According to HSE06, ordered Hg0.25Zn0.75Te in I-42m has a calculated least direct gap of 1.63 eV.

At the HSE06 level, BiNa2SbO6 in R3 shows a calculated least direct gap of 3.41 eV, a calculated band gap with spin-orbit coupling of 3.33 eV, a density of 5.73 g/cm³ and an energy above competing phases of 3 meV/atom.

At the HSE06 level, Ir2BaP2 in P3_221 shows a calculated least direct gap of 0.49 eV and a calculated band gap with spin-orbit coupling of 0.34 eV.

At the HSE06 level, Ta4Mg3O12F2 in P3 shows a calculated least direct gap of 5.25 eV and a calculated band gap with spin-orbit coupling of 5.06 eV.